Calculated properties

r2SCAN (on a learned potential's structure, coarse mesh) predicts that a Σ3 twist (110) grain boundary in Mo with C in hole 2 has an average segregation energy per defect of -1.17 eV.
DFT-r2SCAN gives the Co Σ27(115) GB with Si segregated to the small-volume substitutional site an average segregation energy per defect of -0.273 eV, a boundary energy γ of 0.789 J/m² and a volume expansion per unit boundary area of 0.736 angstrom.